DFT results

At the r2SCAN+rVV10 level, the etch step (*Ge)3Ge(NH2) + HCl(g) → (*Ge)2GeCl(NH2) + *GeH (HCl breaking the Ge-Ge back bond) on Ge(111), with one H on each top Ge atom (1.25 nm² cell) (remark: not checked against measurements; a proton is already shared or passed in the adsorbed state) shows an E$_{ads}$ before reaction (negative = bound) of -0.70 eV.
According to DD-PBE0 on HSE06 geometries, the F$_{i}$–Al$_{Ga}$ center in wurtzite gallium mononitride in P6$_{3}$mc (charge 0, spin 1/2, about Cs symmetry, nucleus: Ga with 4 N at 1.94 to 1.95 Å, 1.94 Å from the atom with the most spin, mean of 2 alike) (remark: this charge is never the stable one; the isotropic part lacks core polarization) has a ⁶⁹Ga isotropic hyperfine coupling of -59.7 MHz and a b(⁶⁹Ga) (axial hf term, A∥ = a + 2b) of -1.19 MHz.
According to LDA + Landauer transport, Mn occupying the Ru sublattice at the Σ9 (221)[1$\bar{1}$0] symmetric tilt boundary of CsCl-structured RuAl (1.25 solutes per nm² of boundary) (remark: the same calculation in r2SCAN missed its lab check on pure metals' clean boundaries; what a magnetic solute adds depends strongly on the functional; may not be converged) has a spin-up specific resistance of 1.89 fΩ m² and a spin-down resistance-area product of 2.01 fΩ m².
At the RPBE level, a single Cr atom adsorbed on Ni(111) (remark: the same calculation in r2SCAN+rVV10 missed its lab check on barriers) shows a hopping barrier along the easiest diffusion direction of 0.036 eV.
At the r²SCAN level, diffusion of Ge-site Zr via Ge vacancies in rutile germanium(IV) oxide (path: the lowest for long-range travel along one line, charge -4) (remark: a rival form or path lies close; not checked against measurements) shows a lowest principal component of the activation elastic dipole tensor, transition state minus the orientation average of the ground state (positive if the crystal expands) of -10.5 eV, a ΔP$_{2}$ (ΔP$_{1}$ ≤ ΔP$_{2}$ ≤ ΔP$_{3}$), principal values of the saddle-point elastic dipole minus the orientation-averaged ground-state dipole, positive = expansive of -1.5 eV and a largest eigenvalue of ΔP$_{ij}$ = P$_{ij}$(saddle) − ⟨P$_{ij}$(ground state)⟩ averaged over orientations (positive for lattice expansion) of 25.2 eV.
At the r2SCAN+rVV10 level, an N atom (in C4H10N; bonded to 2 C, and to Zr of the surface) of reacted Ta(NtBu)(NEt2)3 (split into C12H29N3Ta (on O and Zr) and C4H10N (on Zr)) on clean monoclinic ZrO$_{2}$($\bar{1}$11) surface (adsorption density 0.56 nm⁻²) (remark: other products may be lower) shows a minimum N–C bond length of 1.46 Å, a longest N–C bond of 1.47 Å, a d(N–Zr_surf) of 2.16 Å and a z − z(top heavy atom of the adsorbate-free surface) of 0.8 Å.
At the r²SCAN level, vacancy-mediated Hf diffusion in aluminium in Fm$\bar{3}$m (replacing aluminum, with an aluminum-site vacancy as its partner) (remark: not checked against measurements) shows an E$_{m}$ (3D) of 1.55 eV, an energy of the highest solute–vacancy exchange transition state above the lowest-energy solute–vacancy pair of 1.55 eV and a solute–vacancy binding energy (positive = attractive) of 0.12 eV.
At the r2SCAN ΔSCF on r2SCAN+rVV10 geometries level, a surface Co atom (bonded to 9 Co, and to N of the adsorbate; 0.2 Å above the adsorbate-free surface's top heavy atom; one of 3 alike) beside adsorbed atomic N on clean Co(0001) (adsorption density 1.19 nm⁻²) (remark: its calibration, in a metal, may not carry over; about the mean of a spin-split line) shows a Co 2p3/2 core-level binding energy (CLBE, Fermi-level reference, aligned to one measured peak) of 778.52 eV.
According to PBE0-D3(BJ)/SMD//B3LYP-D4, the aqueous reaction HOCl + H16OSi10 (SMILES O[Si]12[SiH2][SiH]3[SiH2][SiH]([SiH2][SiH]([SiH2]3)[SiH2]1)[SiH2]2) → HCl + H16O2Si10 (SMILES O[Si]12O[SiH2][SiH]3[SiH2][SiH]([SiH2][SiH]([SiH2]3)[SiH2]1)[SiH2]2) (1 M undissociated species in pure water, implicit solvent only) (remark: checked against only a few measurements) has a G(products) − G(reactants) at 25 °C of -389.1 kJ/mol.
According to r²SCAN, the Vac$_{O}$–Si$_{Hf}$ center in m-hafnium(IV) oxide (O site type: 3 × Hf at mean 2.08 Å, spin polarization 1 μB at q = +1 and 0 μB at q = 0, metastable minimum used for q = +1) (remark: one charge is never the lowest (negative U); the host also self-traps holes; such barriers missed their lab check, and real ones can be far lower) has a classical h⁺ capture barrier (CCD curve crossing, q$_{initial}$ = 0) of 0.37 eV and a Marcus barrier height for hole trapping at the defect with charge 0 of 0.31 eV.
At the optB86b-vdW on r2SCAN geometries level, Sb migration by the vacancy mechanism in NiSi in Pnma (on Si's site, paired with a vacancy of Si, axes b < a < c, rich limits set by the pure elements or spontaneous vacancies, ignoring other compounds) (remark: the same calculation in r2SCAN missed its lab check; an upper bound; diffusion in real samples may be far faster) shows an activation energy of diffusion with equilibrium vacancies, Ni-rich of 1.75 eV and an activation energy of diffusion with equilibrium vacancies, Si-rich of 2.73 eV.
According to HSE, Ga-doped wurtzite Zn$_{0.67}$Mg$_{0.33}$O with Ga on 8.33% of cation sites and charge-compensating vacancies on 4.17% of cation sites (0 GPa, Zn$_{26}$Mg$_{16}$Ga$_{4}$O$_{48}$ quasirandom supercell, single configuration, one polar domain) (remark: not checked against measurements) has a piezoelectric modulus e$_{33}$ of 1.55 C/m2, a piezoelectric modulus e$_{31}$ of -0.54 C/m2, a piezoelectric modulus e$_{15}$ of -0.39 C/m2 and an effective thin-film piezoelectric coefficient e$_{31}$,f of -1.45 C/m2.
At the PBE0-D3(BJ) on r2SCAN+rVV10 geometries level, the reaction Al-O + H2 → Al-H + H-O of one molecule with one Al-O bond in amorphous phase of Zr$_{2}$Al$_{2}$O$_{7}$ (at one 1.81 Å bond between the attacked Al (bonded to 5 O) and the leaving O (bonded to 1 Al and 2 Zr, at 101° and 125° to the bond), selected for its low transition state) (remark: a learned potential made the glass; the attacked bond doesn't fully break) shows a computed zone-centre energy gap of the cell at the reaction's saddle point of 5.20 eV and a computed E$_{g}$(Γ) of the product cell of 5.04 eV.
According to r²SCAN, vacancy-mediated Cd diffusion in hafnium(IV) carbide in Fm$\bar{3}$m (replacing hafnium, with a hafnium-site vacancy as its partner) (remark: not checked against measurements; a lower resting form isn't counted) has a solute–vacancy binding energy (positive = attractive) of 2.40 eV.
At the optB86b-vdW on r2SCAN geometries level, vacancy-mediated Sn diffusion in dipalladium silicide in P$\bar{6}$2m (replacing palladium, with a palladium-site vacancy as its partner) (remark: not checked against measurements; the host rearranges differently round the pair and the lone vacancy) shows a solute–vacancy binding energy (positive = attractive) of 0.36 eV.
According to HISS, H_i near the Al$_{2}$O$_{3}$/InAs(001) interface with In termination (0.9 Å into the amorphous Al2O3 from interface 2, the lower cation-terminated (001) face of InAs against Al2O3, bonded to 1 O at charge +1, bonded to 1 Al at charge -1, Fermi level at the VBM of InAs, against H2 molecules) (remark: one site in one model; includes a wider rearrangement of the stack; not converged with the cell's size; not checked against measurements) has a formation energy for a defect charge of +1 of -1.74 eV.
At the RPBE ΔSCF on r2SCAN+rVV10 geometries level, a C atom (bonded to O and S, and to Si and Ti of the surface) of intact adsorbed COS on bare C54-TiSi2(001) (coverage 0.64 per nm²) (remark: its lab check passed, but had no case like this; the thin slab distorts; the surface is metastable, as it has a lower form; partly dissociated, with a bond stretched by over 18%) shows a C 1s core-level binding energy (CLBE, Fermi-level reference, aligned to one measured peak) of 285.03 eV.
According to LAK on r2SCAN geometries, a Ga atom (neighbours O at 1.85, 1.91, 2.04 and 2.09 Å; H at 1.62 Å; nearest metal In at 3.07 Å; 1.62 Å from the defect) at an O vacancy holding one H (charge -1; as H on metal; the missing O was bonded to 2 In and 1 Ga; nearest metals Ga at 1.9 Å, In at 2.3 Å, In at 2.3 Å, In at 3.3 Å and In at 3.5 Å) in In-Ga-Zn oxide (amorphous, 3:2:1 metal atomic ratio) (remark: such values missed their lab check; a learned potential made the glass; it may ionize in a larger cell; metals trap two of the electrons, and in HSE06 such forms are almost never as stable as charge +1) has a quadrupole interaction constant C_Q of the ⁷¹Ga nucleus of -27.9 MHz and an EFG asymmetry parameter η of 0.25.
At the RPBE on rescaled r2SCAN geometries level, interstitial F paired with Mn substituting for Cu in copper dialuminide in I4/mcm (θ-phase, 96 lattice sites per supercell, pair distance 4.24 Å, sharing no host neighbours, F sitting next to 2 Al atoms) (remark: not checked against measurements; the functionals find different magnetic states) shows a binding energy (positive for attraction) of -0.053 eV.
At the RPBE level, diffusion of the interstitial C along the Σ5 (210)[001] symmetric tilt grain boundary in fluorite NiSi2 (remark: not checked against measurements) shows a migration barrier E$_{m}$, [001] direction of 1.90 eV, a migration barrier E$_{m}$, [1$\bar{2}$0] direction of 1.90 eV, an excess migration barrier over bulk for the easiest direction of 1.45 eV and a migration barrier in the easiest direction minus the bulk's, plus the segregation energy of -1.00 eV.
According to LAK with a full core hole on r2SCAN geometries, the mean spectrum of 8 random O atoms in amorphous In-Ga oxide (In:Ga = 2:1) (defect-free, quenched sample 1, 1 eV broadening, energy scale calibrated to ZnO's measured peak) (remark: such values missed their lab check; a learned potential made the glass) has an O K-edge absorption threshold (taken at a cross-section of 0.25 Mb) of 531.99 eV, a normalized first moment of the O K-edge XAS spectrum over 528–548 eV of 538.45 eV, a position of the 1st of 3 absorption peaks at the O K edge of 534.2 eV, an O K-edge XAS peak position (peak 2 of 3) of 536.8 eV and a photon energy at the 3rd of 3 O K-edge absorption maxima of 545.4 eV.
According to RPBE on rescaled r2SCAN geometries, a free-standing (111) nanofilm (thickness 1.19 nm) of metallic silver in Fm$\bar{3}$m (5 atomic layers thick, top surface covered by an ordered oxygen overlayer at 6.9 atoms nm⁻²) (remark: this method missed its lab check on elements' work functions) has a work function Φ averaged over both faces of 5.29 eV.
At the ωB97X-D3(BJ) level, gaseous Hf(NMe2)3(NSi2H6)⁺ (doublet, rearranged, cation of: tris(dimethylamido)(disilylamido)hafnium) shows a Hirshfeld charge q(Hf) of 0.71 e and an unpaired spin population on hafnium from Hirshfeld analysis of 0.01.
According to rev-vdW-DF2, a lone hydrogen adatom on monolayer WS$_{2}$ (remark: not checked against measurements) has an adsorption energy relative to the free atom (negative = bound) of -0.550 eV.
At the RPBE level, a single Na adatom on Ir(111) (remark: the same calculation in r2SCAN+rVV10 missed its lab check on metal adatoms) shows an adsorption energy relative to the free atom (negative = bound) of -2.348 eV.
According to HSE06 at r2SCAN's lattice, the Si$_{Al}$–Be$_{Al}$ center in w-aluminium nitride (charge 0, C1 symmetry, local vibrational mode: the 2nd highest of 2, mostly of atoms other than the defect's Si and Be, in a phonon gap) (remark: its lab check passed, but had no case like this) has a harmonic vibrational frequency of 591 cm^-1.
At the HSE level, a Si atom (bonded to 4 O at 1.58 to 1.63 Å; 3.0 Å from the defect's centre; 2.9 Å into the amorphous SiO2 from the interface) at an O vacancy with added F (charge +1; 5.7 Å into the amorphous SiO2 from the interface) in a stack of amorphous InGaZnO$_{4}$ capped with amorphous SiO$_{2}$ (remark: one small model of the interface) shows an IAO partial charge on Si in the ground state of 1.84 e.
At the r²SCAN level, an O atom (of a hydroxyl; neighbours In at 2.15 Å (which has 3 O), In at 2.20 Å (6 O); H at 1.028 Å; 1.03 Å from the defect) at interstitial H (charge -1; as a hydroxyl; nearest metals In at 2.6 Å, In at 2.6 Å, In at 2.9 Å, In at 3.2 Å and In at 3.5 Å) in amorphous In-Ga oxide (In:Ga = 3:1) (remark: not checked against measurements; a learned potential made the glass; metals trap two of the electrons, and in HSE06 such forms are almost never as stable as charge +1; without the cell's charged background, about 0.2 eV higher per unit of positive charge; with the core hole its sign may differ) shows a ΔE$_{B}$(O 1s, initial state) with respect to the pristine-film O average of 0.33 eV and a defect-induced initial-state shift in the O 1s binding energy of the same atom of 0.05 eV.
At the PBEsol on r2SCAN geometries level, amorphous Ta$_{50}$Si$_{20}$N$_{30}$ with one added Sb atom (starting positions at the largest voids, after relaxation, mean over sites) (remark: not checked against measurements; a learned potential made the glass; an estimate, as the glass settled further at some sites) shows a solution energy with respect to elemental bulk Sb of 1.62 eV.
According to HSE, a Sr$_{Hf}$ center in hafnium zirconate in Pc (polar orthorhombic phase, Hf and Zr in alternate (001) planes, charge -1, spin 1/2, about C1 symmetry, nucleus: Zr with 7 O at 2.03 to 2.29 Å, 4.01 Å from the atom with the most spin) (remark: this charge is never the stable one) has an e²qQ/h (⁹¹Zr) of 23.7 MHz, an EFG asymmetry parameter η of 0.51, a Voronoi spin population of the atom of 0.009 electrons, a s contribution to the site's PAW-sphere spin magnetisation of 0.002 electrons, an atomic p spin population ρ$_{p}$ (PAW sphere) of 0.003 electrons and a d-orbital spin population in the atom's PAW sphere of 0.003 electrons.
At the transition-state theory on RPBE//r2SCAN+rVV10 level, the reaction O-Ni(C5H5)* + H2O + H2O → O-Ni(OH)* + CpH + H2O (co-reactant's ligand exchange; following O-H* + NiCp2 → O-Ni(C5H5)* + CpH; the grafted Ni is bonded to one O of the surface) on OH-terminated α-cristobalite SiO$_{2}$(101), 4.9 single SiOH/nm² (cell cross-section 1.63 nm² parallel to the surface) (remark: r2SCAN+rVV10 missed its lab check on barriers; a higher saddle may lie on the way; a spin crossing wasn't calculated; the path was followed in a higher electronic state) shows a log₁₀ of the first-order rate constant for reaction from the adsorbed state, in s⁻¹, at 100 °C of -5.3, a log₁₀ of the first-order rate constant for reaction from the adsorbed state, in s⁻¹, at 200 °C of -1.7, a log₁₀ of the first-order rate constant for reaction from the adsorbed state, in s⁻¹, at 300 °C of 0.6 and a log₁₀ of the first-order rate constant for reaction from the adsorbed state, in s⁻¹, at 400 °C of 2.3.
According to HSE, the Y$_{Hf}$–Si$_{Hf}$ center in zircon-type hafnium(IV) silicate (charge 0, spin 1/2, about Cs symmetry, nucleus: Si with 5 O at 1.72 to 1.83 Å and 1 Si at 2.51 Å, part of the defect, 2.72 Å from the atom with the most spin) (remark: a lower, rearranged state exists; the isotropic part lacks core polarization) has a smallest-magnitude principal value of the ²⁹Si hyperfine tensor of 0.68 MHz, a median-magnitude eigenvalue of A(²⁹Si) of 0.79 MHz and a silicon-29 hyperfine interaction along the principal axis of strongest coupling of -0.89 MHz.